DFT results

Crystal & Symmetry & System & Method & Remark & Result \\
\hline
the reaction AlCpCl2* → AlCl2* + (Cp)* on Al/Ni-terminated NiAl(110) & - & - & RPBE//rev-vdW-DF2 & - & activation energy (E_a) relative to the adsorbed reactant state 0.55 eV; saddle-point energy with respect to the gaseous reactant 0.24 eV \\
NiSi & Pnma, No. 62 & free-standing (100) nanofilm (thickness 0.77 nm), 12 atomic layers, both faces Si-terminated and cut 0.87 Å above the next Ni layer, 300 K, current along [010] & RPBE on rescaled r²SCAN geometries & not checked against measurements & width-normalized ballistic conductance 6.30 G₀/nm; specific ballistic conductance G_b/A 0.626 ×10¹⁵ S/m²; area-normalized ballistic conductance relative to bulk 1.11; electrical conductivity normalized to the bulk value for the same constant relaxation time 0.717 \\